Calculated properties

When Nb4Rh4SbP3 (space group P-43m) is calculated with SOGGA, the heat of formation is -0.39 eV atom⁻¹.